Compound; Case; Theory; Remark; Log10 of the net rate per site in s⁻¹, ignoring competing reactions (150 °C); Log10 of the net rate per site in s⁻¹, ignoring competing reactions (250 °C); Log10 of the net rate per site in s⁻¹, ignoring competing reactions (350 °C)
amorphous SiO2 with 4.1 OH per nm²; "reaction O-H* + Ru(cymene)(chd) → O-Ru(cymene)(chd·H)* (Ru(cymene)(chd) = (1,3-cyclohexadiene)(p-cymene)ruthenium) at a full inhibitor layer of acetic acid (bound by AcOH + OH* → C2H3O2* + H2O; 3.4 per nm²), 1.45 nm² cell, gas at 10 Pa"; transition-state theory on optB88-vdW//r²SCAN+rVV10; "not checked against measurements; a spectator ligand has slipped on or left its metal; no saddle was found; one patch of a glass that a learned potential made; the product can fall back, so it assumes a further step that takes 1 s; the products lie above the transition state; the slab has a lower form; with estimated vibrations"; -24.8; -23.2; -22.1